Simulation summary

RbNa2SbO4 (#121); DFT (r2SCAN); conduction-band effective mass parallel to the ab plane: 0.49 m0; electron effective mass along c: 0.45 m0
LiYCr2O8 (#119); DFT (r2SCAN); conduction-band effective mass parallel to the ab plane: 1.3 m0; electron effective mass along c: 1.2 m0
Ag2ScInSe4 (#82); r²SCAN+rVV10; conduction-band effective mass parallel to the ab plane: 0.31 m0; electron effective mass along c: 0.38 m0
TiWO4 (#65); r²SCAN+U; electron effective mass along [100]: 0.59 m0; electron effective mass along c: 0.98 m0; conduction-band effective mass along b: 7.0 m0
Ba2CrO3F (P4/nmm); r²SCAN+U; conduction-band effective mass parallel to the ab plane: 10 m0; electron effective mass along c: 18 m0
Na4SeO5 (#2); DFT (r2SCAN); electron effective mass at 23° from the normal to the bc plane: 0.57 m0; electron effective mass at 12° from the normal to the ac plane: 0.59 m0; effective electron mass at 5° to the [10−1] direction: 0.61 m0
Y2GeWO8 (I-4); DFT (r2SCAN); conduction-band effective mass parallel to the ab plane: 1.9 m0
BaCeP2 (#166); r²SCAN+rVV10; conduction-band effective mass parallel to the ab plane: 14 m0; electron effective mass along c: 11 m0
La7ReCl12 (#148); r²SCAN+rVV10; conduction-band effective mass parallel to the ab plane: 4.4 m0; electron effective mass along c: 1.5 m0
CaMg(AsO4)F (#15); DFT (r2SCAN); electron effective mass at 30° from the c axis: 0.47 m0; conduction-band effective mass along b: 0.50 m0; electron effective mass at 30° from the normal to the bc plane: 0.55 m0
K3ScSb2 (#72); r²SCAN+rVV10; electron effective mass along c: 1.3 m0; conduction-band effective mass along b: 2.3 m0; electron effective mass along [100]: 5.6 m0
Sr2Ag3RuO6 (#12); DFT (r2SCAN); effective mass of electrons at an angle of 2° to the crystallographic a axis: 2.0 m0; conduction-band effective mass along b: 2.2 m0; me* at 2° from the ab-plane normal: 4.6 m0